compound, space group, case, method, volume [Å³/atom]
Ti₅W₄, P-3m1, -, PBEsol, 16
MgYZn₄, P6/mmm, -, r²SCAN, 18
AlInPd₄Sc₆, I4/mmm, -, r²SCAN+rVV10, 19
AlOs₆Si, P4/mmm, -, PBEsol, 14
AlGa₂Pt₉, P-3m1, -, AM05, 15
Al₃Hf₃PtSi₂, P-62m, -, PBEsol, 16
Au₂InSb, Pm, -1.5% [010] uniaxial strain, rev-vdW-DF2, 23
Ba₆GaInO₁₀, I-42m, -, CHGNet 0.3.0 (machine-learned potential), 19
NbSi₄Ti, F222, -, PET-OMat-S (machine-learned potential), 14
BeCu₂GeSe₄, I-42m, -, vdW-DF3-opt2, 20
C₂Hf₄SeSn, P-6m2, -, TPSS, 17
LaO₉Sc₅, Cm, -, SevenNet-l3i5 (machine-learned potential), 12
HgMgS₃Zn, P3m1, -, r²SCAN, 23
AgNb₃Ru₄, I4/mmm, -, optB88-vdW, 16
Ga4AlP4As, Imm2, -0.8% biaxial strain in the (010) plane, r²SCAN, 21
In2GaAlAs4, R3m, -, PBEsol, 25